Task: estimate the PBEsol+SOC result for NbRuIrCo in Pmmm (-0.8% biaxial strain in the (001) plane).
Answer: density of states within about 0.2 eV of the Fermi level 0.875 states/eV per atom and mean Fermi velocity 3.882 10⁵ m/s

Q: What does optPBE-vdW give for Ga5P2AsBi2 in C2?
A: The energy of formation is -0.18 eV per atom.